{"compound": "YBr3", "space_group": "P63/m", "system": "on the lattice of CeBr3", "method": "PBEsol+SOC", "orientationally averaged effective hole mass (harmonic average) [m₀]": 0.879}